DFT results

Crystal & Symmetry & System & Theory & Remark & Result \\
\hline
tetragonal WSi2 & I4/mmm, #139 & carbon atoms inserted at random interstitial positions, 5.8 per 100 lattice sites & DFT-PBEsol & the interstitials may not be on their most stable site & N(EF) 0.15 states/(eV atom) \\
Ga dangling bond (backed by three N) with Si in place of the Ga near the interface of SiO2 on the polar faces of GaN & - & 0.6 Å into the GaN from interface 1, the Ga face, (0001), of GaN against SiO2 & DFT (r2SCAN) & one site in one model; shallow levels aren't counted & charge state with minimum formation energy at the GaN VBM 2 e; q(EF = E_CBM), GaN 0.00 e \\